{"compound": "PtNiSi2", "space_group": "Pmc21", "system": "using the PtPdSi2 cell parameters", "method": "r2SCAN", "N(E) within ~0.2 eV of E_F [states/eV per atom]": 0.289}
{"compound": "CoNiSi2", "space_group": "Pmn21", "system": "applied [001]–[010] shear of +1.12%", "method": "LDA", "N(E) within ~0.2 eV of E_F [states/eV per atom]": 0.322, "E(ε) − E(0) [meV per atom]": 0.726, "shear stress [GPa]": 1.828}
{"compound": "Cu3Ni3In2Sb2", "space_group": "Pmm2", "system": "using the Pd3Ni3In2Sb2 cell parameters", "method": "LDA", "N(E) within ~0.2 eV of E_F [states/eV per atom]": 0.394}
{"compound": "ordered Zr0.5Ti0.5Si2", "space_group": "Amm2", "system": "+2.4% (001) biaxial strain", "method": "LDA", "N(E) within ~0.2 eV of E_F [states/eV per atom]": 0.271}
{"compound": "WTe2", "system": "two-dimensional (2D) nanosheet, +2% equibiaxial in-plane strain", "method": "PBEsol", "N(E) within ~0.2 eV of E_F [states/eV per atom]": 0.150, "E(ε) − E(0) [meV per atom]": 11.77, "mean in-plane 2D stress (positive = tensile) [N/m]": 2.545}
{"compound": "NbNiGe2Si2", "space_group": "C2", "method": "PBEsol", "N(E) within ~0.2 eV of E_F [states/eV per atom]": 0.595}
{"compound": "NbS2", "system": "sheet", "method": "LDA", "N(E) within ~0.2 eV of E_F [states/eV per atom]": 0.592}
{"compound": "ErZn5", "space_group": "P6/mmm", "system": "-0.5% uniaxial strain along [0001]", "method": "PBE", "remark": "doubtful: the cells may be in different spin or electronic states, so their differences needn't come from the stated change", "N(E) within ~0.2 eV of E_F [states/eV per atom]": 2.015, "spin polarization near the Fermi level [%]": -83.42, "maximum local spin moment [Bohr magnetons]": 2.407, "E(ε) − E(0) [meV per atom]": 40.66, "applied uniaxial stress (σ > 0 for tension) [GPa]": -0.670}